Zr3Ni3C (Fd-3m) | r²SCAN | net magnetization 0.00 μB per atom
Li2ZnSnTe4 (I-42m) | r²SCAN | net magnetization 0.00 μB per atom
ReZn15Sn16Sb16P16 (P1) | r2SCAN+rVV10 (remark: the magnetic order is undecided) | net magnetization 0.00 μB per atom
NaHgAsO4 (Cmcm) | r²SCAN | net magnetization 0.00 μB per atom
Ba2Au17 (R-3m) | r²SCAN | net magnetization 0.00 μB per atom
pyrite-type palladium diantimonide | r2SCAN+rVV10 | net magnetization 0.00 μB per atom
face-centered cubic gold | r2SCAN+rVV10 | net magnetization 0.00 μB per atom
W2NCl9 (P2_1/c) | r2SCAN+rVV10 | net magnetization 0.00 μB per atom